Simulation summary

r2SCAN meta-GGA gives a defect pair of a fluorine substitutional on oxygen and a hafnium substitutional on aluminum (FO–HfAl) in alpha-alumina (net charge -2 e) (remark: such values missed their lab check, which had only other elements) a ΔEB(Al 2p) w.r.t. perfect bulk (initial-state approx., 1 atom, 1.9 Å from defect center) of -1.18 eV, a ΔEB(Al 2p) w.r.t. perfect bulk (initial-state approx., 1 atom, 2.2 Å from defect center) of -1.80 eV, a ΔEB(Al 2p) w.r.t. perfect bulk (initial-state approx., 1 atom, 2.5 Å from defect center) of -1.42 eV and a ΔEB(Al 2p) w.r.t. perfect bulk (initial-state approx., 1 atom, 2.7 Å from defect center) of -0.23 eV.